Calculated properties

1. a C dangling bond (backed by three Si) with added F near the interface of SiO2 on 4H-SiC(11-20), 0.9 Å into the 4H-SiC from interface 1: DFT (r2SCAN) (remark: one site in one model; shallow levels aren't counted; a lower structure may be missing) stable charge state across the 4H-SiC band gap 0.00 e